HSE06 predicts that a vacancy–Ga defect pair (VO–GaHf) in ordered Hf0.5Zr0.5O2 in Pc (polar orthorhombic phase, Hf and Zr in alternate (001) planes, charge 0, spin 1/2, on the O site with 2 Hf and 1 Zr at a mean 2.11 Å, about C1 symmetry, nucleus: O with 1 Ga at 1.99 Å and 2 Zr at 2.01 to 2.13 Å, 1.99 Å from the atom with the most spin) (remark: this charge is never the stable one) has an isotropic ¹⁷O hyperfine coupling a of -29.3 MHz, an axial ¹⁷O hyperfine coupling b (A∥ = a + 2b) of -6.15 MHz, a quadrupole coupling eQVzz/h of ¹⁷O of -2.46 MHz, a field-gradient asymmetry η of 0.81, a net spin on the atom (in its Voronoi cell) of 0.043 electrons and a net s spin on the atom (in its PAW sphere) of 0.003 electrons.